melt-quenched amorphous Zn0.75In0.25O1.12 was studied in r²SCAN (remark: a learned potential made the glass), where its static dielectric constant equals 13.1. amorphous As21Ge21Se30Te28 was studied in r²SCAN (remark: a learned potential made the glass), where its static dielectric constant equals 13.0. Within r²SCAN, melt-quenched amorphous Si-H-N-C (28 at.% H, 28 at.% N and 11 at.% C, balance Si, 2.725 g/cc) (remark: a learned potential made the glass) is found to have a static dielectric constant of 8.55. amorphous Ge19Te54Se27 was studied in r²SCAN (remark: a learned potential made the glass), where its static dielectric constant equals 18.9. amorphous Ti25Ge13Al5Te57 oxide was studied in r²SCAN (remark: a learned potential made the glass), where its static dielectric constant equals 19.7. Within r²SCAN, melt-quenched amorphous AlHfSiYOxNy (Al:Hf:Si:Y = 44:24:21:11, O:N = 86:14) (remark: a learned potential made the glass) is found to have a static dielectric constant of 11.1. melt-quenched amorphous Zn0.57Al0.32Sn0.11O1.27 was studied in r²SCAN (remark: a learned potential made the glass), where its static dielectric constant equals 11.2. Within r²SCAN, melt-quenched amorphous Ga0.62In0.38O1.5 (remark: a learned potential made the glass) is found to have a static dielectric constant of 13.0. Within r²SCAN, melt-quenched amorphous Sn0.7Si0.21Ga0.09O1.955 (remark: a learned potential made the glass) is found to have a static dielectric constant of 11.5. Within r²SCAN, melt-quenched amorphous Al0.54K0.25Si0.16Sr0.05O1.305 (remark: a learned potential made the glass) is found to have a static dielectric constant of 7.22. Within r²SCAN, melt-quenched amorphous Sn0.6Ga0.25Zn0.15O1.725 (remark: a learned potential made the glass) is found to have a static dielectric constant of 14.2. melt-quenched amorphous Hf0.58La0.33Y0.09O1.79 was studied in r²SCAN (remark: a learned potential made the glass), where its static dielectric constant equals 21.0. melt-quenched amorphous Si0.72K0.28O1.58 was studied in r²SCAN (remark: a learned potential made the glass), where its static dielectric constant equals 5.15. Within r²SCAN, melt-quenched amorphous In0.51Zn0.3Si0.19O1.445 (remark: a learned potential made the glass) is found to have a static dielectric constant of 13.2. Within r²SCAN, amorphous Ti61Hf19Nb15Ga5 oxide (remark: a learned potential made the glass) is found to have a static dielectric constant of 29.8. Within r²SCAN, melt-quenched amorphous Zn0.66Sn0.25Al0.09O1.295 (remark: a learned potential made the glass) is found to have a static dielectric constant of 12.9. amorphous Hf73Ti15Zr12 oxide was studied in r²SCAN (remark: a learned potential made the glass), where its static dielectric constant equals 20.8. Within r²SCAN, melt-quenched amorphous Si0.72Zn0.28O1.72 (remark: a learned potential made the glass) is found to have a static dielectric constant of 5.34. Within r²SCAN, melt-quenched amorphous La0.5Si0.5O1.75 (remark: a learned potential made the glass) is found to have a static dielectric constant of 14.9. melt-quenched amorphous Ge0.47Se0.53 was studied in r²SCAN (remark: a learned potential made the glass), where its static dielectric constant equals 20.2. Within r²SCAN, melt-quenched amorphous Ge0.34Te0.33Se0.33 (remark: a learned potential made the glass) is found to have a static dielectric constant of 14.9. Within r²SCAN, melt-quenched amorphous Si0.68B0.16P0.16O2 (remark: a learned potential made the glass) is found to have a static dielectric constant of 3.93. amorphous Al63La37 oxynitride with 29% N was studied in r²SCAN (remark: a learned potential made the glass), where its static dielectric constant equals 17.1. melt-quenched amorphous In0.06Ge0.23As0.2S0.51 was studied in r²SCAN (remark: a learned potential made the glass), where its static dielectric constant equals 11.0. Within r²SCAN, melt-quenched amorphous Hf0.47Al0.4La0.13O1.735 (remark: a learned potential made the glass) is found to have a static dielectric constant of 15.2. Within r²SCAN, melt-quenched amorphous In0.74Ge0.1Si0.09Zr0.07O1.63 (remark: a learned potential made the glass) is found to have a static dielectric constant of 15.4. amorphous Zn43Ga40Sn17 oxide was studied in r²SCAN (remark: a learned potential made the glass), where its static dielectric constant equals 12.5. Within r²SCAN, melt-quenched amorphous As0.3Sb0.2Se0.24S0.26 (remark: a learned potential made the glass) is found to have a static dielectric constant of 16.6. Within r²SCAN, melt-quenched amorphous In0.44Zn0.34Sn0.22O1.44 (remark: a learned potential made the glass) is found to have a static dielectric constant of 15.5. melt-quenched amorphous In0.54Zn0.46O1.27 was studied in r²SCAN (remark: a learned potential made the glass), where its static dielectric constant equals 14.6. Within r²SCAN, melt-quenched amorphous Si0.4N0.19O0.05H0.36 (2.348 g/cc) (remark: a learned potential made the glass) is found to have a static dielectric constant of 8.73. Within r²SCAN, melt-quenched amorphous Sn0.08Ge0.29Se0.42S0.21 (remark: a learned potential made the glass) is found to have a static dielectric constant of 10.5.